Task: estimate the r²SCAN+rVV10 result for NO on hydroxyl-covered β-Ga2O3(010), terminal OH density 5.8 nm⁻², bridging OH density 5.8 nm⁻² (coverage 0.73 × 10¹⁴ cm⁻², molecular state).
Answer: shortest bond from adsorbate N to surface Ga 2.46 Å, shortest H···N hydrogen-bond distance (surface O-H donor) 2.23 Å and largest change in N-O bond length on adsorption -0.001 Å